Computed values

With r²SCAN, we obtain for tetragonal Ni$_{2}$B (dinickel boride) (I4/mcm) a resistivity at 300 K of a square wire 8 nm wide in r2SCAN, with any correction for spin-orbit coupling of 12.0 μΩ cm, a Drude lifetime of the electrons at 300 K in r2SCAN, with any correction for spin-orbit coupling of 23.3 fs, a phonon-limited resistivity at 77 K by Ziman's formula in r2SCAN, with any correction for spin-orbit coupling of 0.76 μΩ cm, a plasma energy in r2SCAN, with any correction for spin-orbit coupling of 5.08 eV, a rise of the phonon-limited resistivity with temperature at 300 K in r2SCAN, with any correction for spin-orbit coupling of 0.418 % per K and a ratio of the highest to the lowest resistivity by direction in r2SCAN, with any correction for spin-orbit coupling of 1.58.
Calculations on cubic NiCo$_{3}$Si$_{8}$ (Pm-3m) with r²SCAN yield a resistivity at 300 K of a square wire 8 nm wide in r2SCAN, with any correction for spin-orbit coupling of 23.3 μΩ cm, a Drude lifetime of the electrons at 300 K in r2SCAN, with any correction for spin-orbit coupling of 16.4 fs, a phonon-limited resistivity at 77 K by Ziman's formula in r2SCAN, with any correction for spin-orbit coupling of 0.70 μΩ cm, a plasma energy in r2SCAN, with any correction for spin-orbit coupling of 5.91 eV, a rise of the phonon-limited resistivity with temperature at 300 K in r2SCAN, with any correction for spin-orbit coupling of 0.423 % per K and a ratio of the highest to the lowest resistivity by direction in r2SCAN, with any correction for spin-orbit coupling of 1.00.
With r²SCAN, we obtain for B11 AgTi a resistivity at 300 K of a square wire 8 nm wide in r2SCAN, with any correction for spin-orbit coupling of 17.5 μΩ cm, a Drude lifetime of the electrons at 300 K in r2SCAN, with any correction for spin-orbit coupling of 24.2 fs, a phonon-limited resistivity at 77 K by Ziman's formula of 1.64 μΩ cm, a plasma energy in r2SCAN, with any correction for spin-orbit coupling of 4.41 eV, a rise of the phonon-limited resistivity with temperature at 300 K in r2SCAN, with any correction for spin-orbit coupling of 0.365 % per K and a ratio of the highest to the lowest resistivity by direction in r2SCAN, with any correction for spin-orbit coupling of 1.74.
Calculations on orthorhombic GaSc$_{2}$Ge (Amm2) with r²SCAN yield a resistivity at 300 K of a square wire 8 nm wide in r2SCAN, with any correction for spin-orbit coupling of 20.7 μΩ cm, a Drude lifetime of the electrons at 300 K in r2SCAN, with any correction for spin-orbit coupling of 13.4 fs, a phonon-limited resistivity at 77 K by Ziman's formula of 3.45 μΩ cm, a plasma energy in r2SCAN, with any correction for spin-orbit coupling of 3.63 eV, a rise of the phonon-limited resistivity with temperature at 300 K in r2SCAN, with any correction for spin-orbit coupling of 0.375 % per K and a ratio of the highest to the lowest resistivity by direction in r2SCAN, with any correction for spin-orbit coupling of 4.66.
With r²SCAN, we obtain for Ti8C3N4 (C2/m) (spin-orbit: if heavy) a resistivity at 300 K of a square wire 8 nm wide in r2SCAN, with any correction for spin-orbit coupling of 40.8 μΩ cm.
Calculations on tetragonal Sc$_{2}$AsS (I4$_{1}$/amd) (spin-orbit: if heavy) with r²SCAN yield a resistivity at 300 K of a square wire 8 nm wide in r2SCAN, with any correction for spin-orbit coupling of 30.2 μΩ cm.
With r²SCAN, we obtain for ErNiGa4 (Cmcm) a resistivity at 300 K of a square wire 8 nm wide in r2SCAN, with any correction for spin-orbit coupling of 29.1 μΩ cm, a Drude lifetime of the electrons at 300 K in r2SCAN, with any correction for spin-orbit coupling of 9.5 fs, a phonon-limited resistivity at 77 K by Ziman's formula in r2SCAN, with any correction for spin-orbit coupling of 3.96 μΩ cm, a plasma energy in r2SCAN, with any correction for spin-orbit coupling of 4.90 eV, a rise of the phonon-limited resistivity with temperature at 300 K of 0.352 % per K and a ratio of the highest to the lowest resistivity by direction in r2SCAN, with any correction for spin-orbit coupling of 2.35.
With r²SCAN, we obtain for tetragonal Pd$_{2}$ScCa (P4/mmm) a resistivity at 300 K of a square wire 8 nm wide in r2SCAN, with any correction for spin-orbit coupling of 14.5 μΩ cm, a Drude lifetime of the electrons at 300 K of 17.0 fs, a phonon-limited resistivity at 77 K by Ziman's formula in r2SCAN, with any correction for spin-orbit coupling of 1.78 μΩ cm, a plasma energy in r2SCAN of 5.62 eV, a rise of the phonon-limited resistivity with temperature at 300 K in r2SCAN, with any correction for spin-orbit coupling of 0.350 % per K and a ratio of the highest to the lowest resistivity by direction in r2SCAN, with any correction for spin-orbit coupling of 1.04.